r2SCAN-D4//ωB97X-D3(BJ) gives the electron-impact fragmentation of SnF4(AsH3) gas into the anion SnF4⁻ and the cation AsH3⁺ (remark: not checked against measurements) a thermochemical threshold energy at 0 K of 7.65 eV.
r2SCAN + spin-orbit coupling gives CaNiN [P42/mmc] (remark: not checked against measurements) a Fermi surface area summed over both spins of 21.9 Å⁻², a mean Fermi velocity of 4.66 ×10⁵ m/s and a density of states at the Fermi level of 0.428 states/(eV atom).
r2SCAN+rVV10 predicts that BuSH adsorbed on bare β-Mo2N(001) (coverage 0.69 per nm², intact) (remark: the surface is metastable, as it has a lower form; at best metastable, as a reacted form is lower in r2SCAN+rVV10) has a net Bader charge on the adsorbate of -0.08 e and a work function change on adsorption of -0.61 eV.
r2SCAN+rVV10 gives the reaction O-H* + HfCp(NMe2)3 → O-Hf(C5H5)(NMe2)2* + HNMe2 (HfCp(NMe2)3 = (cyclopentadienyl)tris(dimethylamido)hafnium) at a full inhibitor layer of HCOOH (bound by HCOOH + OH* → CHO2* + H2O; 6.7 per nm²), less one molecule per cell, on amorphous HfO2 with 6.7 OH per nm² (1.19 nm² cell) (remark: not checked against measurements; a surface atom is drawn up, over an unknown barrier; one patch of a glass that a learned potential made; other bonds change too) a reaction energy (from the separated reactants to the adsorbed products) of -1.04 eV and a reaction energy (from the separated reactants to the separated products) of -0.58 eV.
RPBE//rev-vdW-DF2 gives the dissociation of adsorbed SiCl3N(CH3)2 into adsorbed N(CH3)2 and SiCl3 on the Si-terminated NiSi2(111) surface (remark: not checked against measurements) a reaction energy (each species adsorbed separately) of -0.57 eV.
DFT-r2SCAN gives silver on the copper sublattice at the γus configuration for (110) slip by 1/2[1-10] in Cu (copper) [No. 225] a Bader charge of Ag (on the site nearest the fault plane) of -0.14 e, a distance from Ag to its nearest atom (on the site nearest the fault plane) of 2.433 Å, a Bader charge of Ag (far from the fault) of -0.17 e, a distance from Ag to its nearest atom (far from the fault) of 2.59 Å and a relaxation volume (far from the fault) of 6.2 Å³.
DFT-r2SCAN gives Ge at the coincidence interface of Cu(111) with β-Si3N4(0001) (most stable interstitial site, one solute atom per 0.50 nm², matched at 9:1 surface cells, rotated by 0°, Si3N4 strained by -0.3% and -0.3%) (remark: not checked against measurements; an idealized interface, with no sites tried inside the Si3N4) a segregation energy from a substitutional site in bulk Cu (negative if bound) of 1.13 eV.
PBE0-D3(BJ)//ωB97X-D3(BJ) gives the gas-phase dissociative electron attachment e⁻ + NHtBu → NtBu⁻ + H (parent molecule: tert-butylaminyl radical) (remark: not checked against measurements) a thermochemical threshold energy at 0 K of 3.36 eV.
DFT-r2SCAN gives the C_Si–Mg_Si pair in α-quartz silica [No. 154] (q = -1, point group C1) a bond length C-O (the shortest at the defect) of 1.217 Å and a net spin moment of 1 μB.
PBEsol on r2SCAN+rVV10 geometries predicts that Ge-doped rutile TiO2 (4 Ge replacing Ti in 8 formula units) (Cm (No. 8), one SQS, σij = 0, ideal rutile frame with a ≤ b) (remark: this method missed its lab check) has an optical permittivity along a of 5.70, an optical permittivity along b of 5.70 and an optical permittivity along c of 6.64.
r2SCAN-D4//ωB97X-D3(BJ) predicts that the gas-phase ion-pair formation e⁻ + GeH2(NMe3) → GeH2⁻ + NMe3⁺ + e⁻ (remark: not checked against measurements) has a thermochemical threshold energy at 0 K of 7.45 eV.
optB88-vdW//r2SCAN+rVV10 gives the reaction O-H* + Ru(dmbd)(CO)3 → O-Ru(CO)3(dmbd·H)* (Ru(dmbd)(CO)3 = tricarbonyl(2,3-dimethylbutadiene)ruthenium) on native oxide of molybdenum, modeled as amorphous MoO3 with 4.1 OH per nm² (1.46 nm² supercell) (remark: r2SCAN+rVV10 missed its lab check on barriers; a lower path may exist; a structure isn't fully relaxed; an electron probably moves on adsorption; one patch of a glass that a learned potential made; the path was followed in a higher electronic state) an activation barrier (from the adsorbed state) of 0.85 eV.